compound & system & functional & remark & result \\
\hline
O-vacancy defect in an a-In-Zn-O film composition of In:Zn = 2:1 (atomic) & - & DD-PBE0 & a learned potential made the glass; not checked against measurements; some of its traps are shallow in r2SCAN, and may ionise in a larger cell & SD over samples of the (+2/0) charge-transition level between the most stable sites of each charge 0.15 eV \\
free-standing (111) slab of polar orthorhombic (Pca21) HfO$_2$ with 5 cation layers & polar axis [001], H$_2$O-covered surfaces (5 H$_2$O/45 Å² each) & r2SCAN+rVV10 & not checked against measurements & cation interlayer relaxation Δd_1,2 vs. bulk (counted from the P+ surface) 1.0 %; cation interlayer relaxation Δd_2,3 vs. bulk (counted from the P+ surface) 0.8 %; cation interlayer relaxation Δd_3,4 vs. bulk (counted from the P+ surface) 0.7 %; cation interlayer relaxation Δd_4,5 vs. bulk (counted from the P+ surface) 0.5 % \\
gaseous GaEt3 & name: triethylgallium (TEGa) & ωB97M-V//ωB97X-D3(BJ) & - & carbon 2p content of the orbital vacated by vertical electron removal 70 %; hydrogen 1s content of the orbital vacated by vertical electron removal 13 %; gallium 4p content of the orbital vacated by vertical electron removal 11 %; r.m.s. radius of the orbital that loses an electron on vertical ionisation 2.1 angstrom \\
Si(001)-2×1 with adsorbed H on all spectator sites & band of the Si-H stretch of SiH bonded to Ge and two Si (one mode per cell) at the reacting site after the step Cl* + H* → HCl(g) (with one atom from each of two neighbouring top atoms that aren't dimerised (SiH-Cl and GeH-H); each site atom also has an outer H), cell area 2.4 nm² & rev-vdW-DF2 & not checked against measurements; the product may have lower forms & per-cell infrared absorption intensity for light polarized normal to the surface 18 km/mol \\
gaseous NiCl2(NCMe) & NCMe: acetonitrile & PBE0-D3(BJ) & - & d(Ni-Cl), centre to ligand 2.121 angstrom; d(Ni-N), centre to ligand 1.965 angstrom; intrinsic atomic orbital partial charge on the central nickel 1.18 e; net Bader charge on the Ni center 1.14 e \\
amorphous SiO$_2$ with 4.1×10¹⁴ OH/cm² & reaction MoF6 → MoF5* + F* at a full inhibitor layer of trimethoxy(propyl)silane (bound by Si(nPr)(OMe)3 + H* → SiC5H13O2* + CH4O; 2.8 per nm²), less one molecule per cell,, in-plane cell area 1.45 nm², pressure of the gas 10 Pa & transition-state theory on optB88-vdW//r2SCAN+rVV10 & not checked against measurements; a product has no bond to the surface, and might desorb; an unconfirmed saddle; one patch of a glass that a learned potential made; the product can fall back, so it assumes a further step that takes 1 s; the slab has a lower form; with estimated vibrations & base-10 logarithm of the per-site net rate in s⁻¹ at 250 °C, assuming no competing reactions -2.3; base-10 logarithm of the per-site net rate in s⁻¹ at 400 °C, assuming no competing reactions -3.1; base-10 logarithm of the per-site net rate in s⁻¹ at 550 °C, assuming no competing reactions -5.0 \\
amorphous InGaZnO4 of low density (5.53 g/cm³) & In atom (neighbours O at 2.09, 2.17, 2.20 and 2.21 Å; nearest metal Zn at 2.85 Å; 1.83 Å from the defect) with the most spin in its sphere at an O vacancy holding one H (charge 0; as H on metal; the missing O was bonded to 3 In and 1 Zn; nearest metals In at 1.8 Å, Zn at 2.2 Å, In at 2.5 Å, In at 2.7 Å and In at 2.8 Å) & LAK on r2SCAN geometries & not checked against measurements; a learned potential made the glass; it may ionize in a larger cell; the isotropic part lacks core polarization; this form is never the stable one in HSE06 & Fermi contact term for ¹¹⁵In 2492 MHz; ¹¹⁵In A-tensor principal value (smallest by absolute value) 2405 MHz; ¹¹⁵In hyperfine interaction along the principal axis of second-strongest coupling 2407 MHz; A$_{max}$(¹¹⁵In) (hyperfine principal value of largest magnitude) 2665 MHz \\
[Ti(C$_5$HF$_6$O$_2$)(OH)$_3$(H$_2$O)] species in an aqueous medium & octahedral, singlet, ligand bound by 2 carbonyl O; ligand, in any protonation state: hexafluoroacetylacetonate & B3LYP-D4/C-PCM with 12 explicit outer waters & - & mean bond length from Ti to the ligand's carbonyl O 2.135 Å; mean bond length ⟨Ti–OH⟩ 1.841 angstrom; mean Ti–O(H2O) bond length 2.141 angstrom; count of donated hydrogen bonds to outer-sphere water 5; n$_{HB}$ accepted from outer-shell waters 5 \\